| crystal | case | theory | remark | result |
|---|---|---|---|---|
| non-crystalline InGaZnO4 | Ga atom (bonded to 4 O at 1.82 to 1.87 Å), pristine, quenched model 8 | r²SCAN | such values missed their lab check; a learned potential made the glass | quadrupole coupling C_Q of ⁷¹Ga 13.4 MHz; field-gradient asymmetry η 0.26 |
| amorphous Ga-Zn oxide (Ga:Zn = 5:1) | Ga atom (bonded to 4 O at 1.84 to 1.97 Å), defect-free, quenched sample 2 | r²SCAN | such values missed their lab check; a learned potential made the glass; the sign means little, as η is near 1 | quadrupole coupling C_Q of ⁷¹Ga -20.9 MHz; field-gradient asymmetry η 0.90 |
| non-crystalline Ga2O3 | Ga atom (bonded to 5 O at 1.81 to 2.15 Å), pristine, quenched model 3 | HSE06 on r2SCAN geometries | such values missed their lab check; a learned potential made the glass | quadrupole coupling C_Q of ⁷¹Ga -24.9 MHz |
| amorphous In-Ga-Zn oxide (In:Ga:Zn = 2:2:1) | Ga atom (bonded to 4 O at 1.84 to 1.87 Å) (the higher in coupling of 2 such), defect-free, quenched sample 5 | LAK on r2SCAN geometries | such values missed their lab check; a learned potential made the glass | quadrupole coupling C_Q of ⁷¹Ga 9.6 MHz |